DFT results

Mo3WS12 (P4) by r2SCAN+D3(BJ) (remark: doubtful: the cell and its end members may not have kept one structure) → WS₃–MoS₃ mixing energy (P4/ncc endmembers as reference) -0.116 meV/atom
tetragonal ordered Mo₀.₂₅W₀.₇₅S₃ (P4, #75) by r2SCAN+rVV10 (remark: doubtful: it includes the strain energy of another functional's geometry) → WS₃–MoS₃ mixing energy (P4/ncc endmembers as reference) -0.113 meV/atom